Computed values

formula & space group & case & theory & result \\
\hline
Ti₂VNb₂Cr₂ & C2/m & - & HSE06 & volume 14.9 Å³/atom \\
Cs₂Te₃ & Immm & antimony on the tellurium site (4-fold site), 1/21 substitution & r²SCANh & net spin moment of the cell 1 μB; largest spin moment on one atom 0.407 μB \\
GaAl₂As₃ & P3m1 & neutral aluminum vacancy (site 2 of 2), 24-atom simulation cell & PBEsol & theoretical widest gap near the Fermi level 0.863 eV; theoretical gap between filled and empty levels 0.000 eV \\
ZrTi₂VN₄ & R3̄m & (112̄0) surface plane, thickness t = 6.0 Å & HISS & density of states within about 0.2 eV of the Fermi level 0.315 states/eV per atom \\